At the r2SCAN meta-GGA level, B<sub>2</sub>Fe<sub>5</sub>Hf in Immm shows a mean atomic volume of 11.0 Å^3/atom.